First-principles data

With rVV10, we obtain for trigonal HfSSe in P3m1 a lowest optical phonon at the zone centre (negative if imaginary) of 18.66 cm⁻¹.